Simulation summary

compound & space group & functional & result \\
\hline
RaCe2Mn2O7 & I4/mmm & HSE06 & theoretical E$_{g}$ 0.00 eV \\
β-V$_{4}$As$_{3}$ & - & r2SCAN & single-crystal elastic constant C46 19.2 GPa \\
Sc$_{3}$In$_{2}$Al & #123 & r2SCAN & normalized volume derivative of the magnetic moment, (V/M)(dM/dV) 0.58; inverse volume compressibility 73.5 GPa \\
Ag$_{2}$Al$_{2}$TeSe$_{3}$ & #5 & r²SCAN+rVV10 & hydrostatic pressure coefficient of the energy gap 50.2 meV/GPa; theoretical band-gap deformation potential dE_g/d ln V -2.90 eV; theoretical V(∂E$_{g}$^dir/∂V) -2.90 eV; inverse volume compressibility 57.7 GPa \\
CoPdPt3 & C2/m & r2SCAN & single-crystal elastic constant C46 17.1 GPa \\
CsCuIBr$_{6}$ & #1 & HSE06 & theoretical smallest direct gap 2.07 eV; theoretical band gap with SOC 1.97 eV \\
Cu$_{3}$Cr$_{3}$Te$_{8}$ & #166 & r2SCAN & net spin moment 0.00 μB per atom \\
Pt$_{2}$GeO$_{6}$ & #12 & r²SCAN+rVV10 shifted to the HSE06 gap & direct-transition absorption onset at α = 1 × 10⁴ cm⁻¹ 3.68 eV; theoretical absorption edge offset above E$_{g}$ 0.44 eV; direct-transition absorption onset at α = 10 × 10⁴ cm⁻¹ 4.25 eV; linear absorption coefficient (direct transitions, 589 nm) 0.00 per μm; limiting efficiency of a 0.5-micrometre-thick solar cell based on the direct absorption spectrum 0.5 % \\